Calculated properties

At the r²SCAN on HSE06 geometries level, a complex of the F interstitial and a Ge-on-Zr substitution in monoclinic ZrO2 (P21/c) (charge 0, spin 1/2, about C1 symmetry, nucleus: Zr with 8 O at 2.05 to 2.38 Å, 2.23 Å from the atom with the most spin) (remark: a lower, rearranged state exists; the isotropic part is numerically unsure by about 3 MHz; the isotropic part lacks core polarization; in a test radical the isotropic part was over 25% off the all-electron value) shows an a_iso(⁹¹Zr) of 12.1 MHz. At the HSE06 on r²SCAN geometries level, an O atom (bonded to 1 In and 2 Ga; 2.77 Å from the defect) at an O vacancy holding two H (charge 0; as two H on metals; the missing O was bonded to 1 Ga and 2 Zn; nearest metals Ga at 1.9 Å, Zn at 1.9 Å, Zn at 2.1 Å, Zn at 3.1 Å and Ga at 3.3 Å) in amorphous In-Ga-Zn oxide (In:Ga:Zn = 1:1:2) (remark: such values missed their lab check; a learned potential made the glass) shows an oxygen-17 quadrupolar coupling C_Q of 6.00 MHz. At the r²SCAN on HSE06 geometries level, a complex of an O vacancy defect and a La-on-Hf substitution in HfSiO4 (I41/amd) (charge +2, spin 1/2, about C1 symmetry, nucleus: O with 1 Si at 1.65 Å and 2 Hf at 2.16 to 2.28 Å, 2.28 Å from the atom with the most spin) (remark: the defect's images may have set the spin's place) shows a CQ(¹⁷O) of 3.49 MHz and a N↑ − N↓ in the atom's Voronoi cell of 0.296 electrons. At the LAK ΔSCF on r²SCAN geometries level, a Ga atom (neighbours O at 1.80, 1.83, 1.84 and 2.00 Å; nearest metal Ga at 2.77 Å; 2.45 Å from the defect) at an O vacancy (charge +2; the missing O was bonded to 1 In and 2 Ga; nearest metals In at 2.2 Å, Ga at 2.4 Å, Ga at 2.8 Å, In at 2.9 Å and In at 3.4 Å) in a-InGaO (In:Ga = 1:1) (remark: not checked against measurements; a learned potential made the glass; includes a lasting rearrangement of the glass; without the cell's charged background, about 0.2 eV higher per unit of positive charge) shows a ΔBE(Ga 2p) relative to the Ga mean in the defect-free film of 0.39 eV. At the r²SCAN ΔSCF on HSE06 geometries level, an N atom (bonded to 3 Si at 1.70 to 1.85 Å; 1.9 Å from the defect's centre; 3.6 Å into the amorphous Si3N4 from the interface at the N face (000-1) of GaN) at a Si dangling bond (backed by three N) (charge -1; 5.2 Å into the amorphous Si3N4 from the interface at the N face (000-1) of GaN) in a stack of Si3N4 on the polar faces of GaN (remark: atoms' shifts narrowly missed their lab check; one small model of the interface) shows a XPS binding-energy shift of N 1s from the same atom's defect-free value of -1.35 eV. According to r²SCAN ΔSCF on r²SCAN+rVV10 geometries, an O atom (bonded to H and O, and to Ti of the surface; donating an H bond to O) of intact adsorbed H2O2 on bare anatase TiO2(101) (coverage 0.86 per nm²) (remark: not checked against measurements) has an initial-state effect on the oxygen 1s binding-energy shift with respect to O bound to H and O in gas-phase H2O2 of 1.27 eV. According to PBEsol ΔSCF on r²SCAN+rVV10 geometries, a C atom (bonded to O and 2 C) of intact adsorbed hexafluoroacetylacetone (enol) on hydroxylated (0001) slab of wurtzite ZnO (bridging OH: 5.6 nm⁻²) (adsorbate coverage of 0.92 per nm²) (remark: its lab check passed, but had no case like this; the slab has an unscreened polarization field; the slab's own field lowers the top's lines by roughly 0.2 eV against the substrate's; a bond of the surface opens) has a C 1s core-level binding energy (CLBE, from the surface's pre-adsorption vacuum level, aligned to one measured peak) of 289.71 eV. According to r2SCAN, a Ga atom (bonded to 5 O; 2.37 Å from the defect) at interstitial H (charge +1; as a hydroxyl; nearest metals Ga at 2.4 Å, In at 2.6 Å, Ga at 2.7 Å, In at 2.7 Å and Ga at 2.8 Å) in a-InGaO (In:Ga = 2:1) (remark: not checked against measurements; a learned potential made the glass; without the cell's charged background, about 0.2 eV higher per unit of positive charge; with the core hole its sign may differ) has an initial-state gallium 1s core-electron binding energy minus its mean value in the film without defects of 0.18 eV and a Ga 1s BE shift (initial state only, same atom, defective minus pristine) of 0.34 eV.